Computed values

* a shorted capacitor of polar (Pca21) HfO2 (111) between Ru(0001) electrodes, 6 cation planes thick, hcp Ru strained to fit the film, abrupt single-domain model, polarization counted from cubic fluorite, with 1/2 N added for each outermost cation at its top interface, polarized toward the top interface, at the interface that the polarization points toward: r²SCAN+rVV10 (remark: not checked against measurements) areal density of contacts from the film's N to the electrode's Ru 13.4 per nm², shortest length of contacts from the film's N to the electrode's Ru 1.91 Å, mean length of contacts from the film's N to the electrode's Ru 2.01 Å, areal density of contacts from the film's O to the electrode's Ru 6.7 per nm², shortest length of contacts from the film's O to the electrode's Ru 2.19 Å, mean length of contacts from the film's O to the electrode's Ru 2.20 Å